Simulation summary

When ScZrNi₂ in P4/mmm (lattice fixed to that of ScZrRu₂) is calculated with HISS+SOC, the electronic density of states near the Fermi level (within about 0.2 eV) is 0.636 states/eV per atom and the Fermi velocity averaged over the Fermi surface is 5.147 10⁵ m/s.